DFT results

[a collision-limit estimate on ωB97M-V//PBE0-D3(BJ)] gas-phase reaction Si(NMe2)(OH)3 → Si(OH)3 + NMe2 (remark: not checked against measurements): log10 of the upper limit to the high-pressure-limit rate constant (s⁻¹) at 200 °C = -27.8, log10 of the upper limit to the high-pressure-limit rate constant (s⁻¹) at 300 °C = -19.5, log10 of the upper limit to the high-pressure-limit rate constant (s⁻¹) at 400 °C = -13.7